crystal; case; theory; remark; permeation activation energy EP (maximum along the most favorable pathway through the glass, measured from the free gas) [eV]; migration barrier from the lowest-energy site to the highest saddle point on the most favorable path through the glass [eV]
amorphous SiO2 of low density; one NH3 molecule, at one cell's bottleneck, in a ring of 9 Si and 9 O atoms, centred 2.8 Å from the nearest atom of the undisturbed glass, closest contact H to O 2.33 Å; PBE0-D3(BJ) on r²SCAN+rVV10 geometries; "not checked against measurements; the glass is a bond-switching model; one of the path's saddles is unconfirmed, so the barrier may be too low; a lower path may be missing; the top is approximate, as no saddle converged"; -0.20; 0.51